Calculated properties

Task: estimate the r2SCAN meta-GGA result for monoclinic Sr₄Ca₃Ag₂ (#12).
Answer: resistivity times mean free path along worst axis 47.7 ×10⁻¹⁶ Ω m²

Q: What does r2SCAN meta-GGA give for monoclinic MnSiB (#11) (remark: The state that began with all its spins parallel has lost its moments, and lies 3.5 meV per spin above this order in r2SCAN, which is far less than parallel spins do in the model. So its spins don't follow the model, and none of these values can be relied on)?
A: The Curie Weiss temperature is -696 K and the slowest magnon speed is 39 km/s.

Q: What does G0W0@HSE06 give for tetragonal CZTS (Cu₂ZnSnS₄) (#82) (with r2SCAN cell and atomic positions)?
A: The computed band gap is 1.61 eV.

Task: estimate the r2SCAN meta-GGA result for monoclinic Fe₃PtAs₈ (#10).
Answer: mean Bader charge (Fe) 0.38 e, mean Bader charge (Pt) -0.35 e and mean Bader charge (As) -0.10 e

Task: estimate the r²SCAN+rVV10 with HSE06 band edges result for a chromium atom occupying a titanium lattice site in monoclinic Pb₂Ti₃O₈ (#12) (4h position, fractional coordinates 0, 0.26, 0.5).
Answer: transition level above valence band (+2/+1) 0.12 eV

Q: What does r²SCAN+SOC give for TaFeCoAl (F-43m)?
A: The magnetic anisotropy constant is -2.00 MJ/m³ and the magnetic anisotropy energy is -0.32 meV per magnetic atom.

Task: estimate the r2SCAN meta-GGA result for ZnSiN2 (I-42d) (remark: signs depend on the cell's orientation).
Answer: Pockels coefficient (r41) -0.34 pm/V and Pockels coefficient (r63) -0.25 pm/V

Q: What does r2SCAN meta-GGA give for cubic Ca₃Ni₆Sn₂ (#229)?
A: The computed band gap with spin-orbit coupling is 0.00 eV.

Q: What does r²SCAN with HSE06 band edges give for Nb on Ti's site in Mg4TiN4 (P-1) (in the growth that favours it most) (remark: further charges may be stable)?
A: The formation energy with Fermi level in mid gap is -0.61 eV.

Q: What does HSE06+SOC give for an AlAs₀.₈₁₂₅Sb₀.₁₈₇₅/GaAs₀.₈₁₂₅Sb₀.₁₈₇₅ heterostructure grown on AlAs₀.₈₁₂₅Sb₀.₁₈₇₅(001)?
A: The electron barrier from the first layer into the second is -0.296 eV.

Q: What does r²SCAN+rVV10 with HSE06 band edges give for F-43m SiC(110) on R-3 BiI3(01-12) (remark: this method missed its lab check)?
A: The conduction offset (film less substrate) is -0.02 eV.

Q: What does r2SCAN meta-GGA give for tetragonal PdV₄S₈ (#119)?
A: The plasma frequency is 1.29 eV, the rms Fermi velocity is 2.60 ×10⁵ m/s, the resistivity times mean free path is 90.7 ×10⁻¹⁶ Ω m², the lowest plasma frequency is 1.21 eV, the highest plasma frequency is 1.32 eV and the resistivity times mean free path along best axis is 86.7 ×10⁻¹⁶ Ω m².

Task: estimate the HSE06+SOC result for trigonal SrMg₅Sb₄ (#164).
Answer: undoped Seebeck coefficient (600 K) -153 μV/K and undoped Seebeck coefficient (900 K) -156 μV/K

Task: estimate the r2SCAN meta-GGA result for RbAu(SO4)2 (P-1).
Answer: field gradient Vzz (Au) 7.70 ×10²¹ V/m² and field gradient's asymmetry (Au) 0.38

Q: What does r²SCAN+SOC give for rhombohedral Li₂SrMnCl₆ (#146)?
A: The orbital moments (spins along c, Mn) is 0.004 μB and the orbital moments (spins along a, Mn) is 0.004 μB.

Q: What does r²SCAN+SOC give for tetragonal Ti₂FeAu (#123)?
A: The magnetic anisotropy constant is 0.82 MJ/m³ and the magnetic anisotropy energy is 0.31 meV per magnetic atom.